SevenNet-0 (machine-learned potential) predicts that monoclinic VTi3Si2Ge2 [Pm, No. 6] ((010)-plane biaxial strain: +2.4%, cell clamped out of plane) has a total energy per atom referenced to zero strain of 13.59 meV per atom and an avg. in-plane stress (+ = tension) of 5.629 GPa.

CHGNet 0.3.0 (machine-learned potential) gives orthorhombic Ti2GeO6 [C222, No. 21] (-1.2% [100] uniaxial strain) a total energy per atom referenced to zero strain of 0.308 meV per atom and a longitudinal stress in uniaxial tension (+) or compression (−) of -0.430 GPa.

MACE-MPA-0 (machine-learned potential) gives monoclinic AgCu4 [C2/m, No. 12] ((100)-plane biaxial strain: +2%, cell clamped out of plane) a total energy per atom referenced to zero strain of 8.313 meV per atom and an avg. in-plane stress (+ = tension) of 4.724 GPa.

MACE-MPA-0 (machine-learned potential) gives tetragonal ordered Mg0.5Zn0.5O [I-42d, No. 122] ((100)-plane biaxial strain: +1%, cell clamped out of plane) a total energy per atom referenced to zero strain of 1.941 meV per atom and an avg. in-plane stress (+ = tension) of 2.473 GPa.